First-principles data

Hf2TaSe4Te2 [C2/m] / DFT-LDA / average DOS within approximately ±0.2 eV of the Fermi level: 0.395 states/eV per atom
Hg2MgSTe2 [I-4m2] / DFT (PBEsol) / bulk modulus K: 44 GPa